HfO2 (Pca21), substitutional tungsten on the hafnium site (WHf), charge -1, spin 3/2, about C1 symmetry, nucleus: W with 6 O at 2.07 to 2.23 Å, part of the defect and with the most spin by r²SCAN on HSE06 geometries (remark: the electron may be partly the host's own) → net spin on the atom (in its Voronoi cell) 2.176 electrons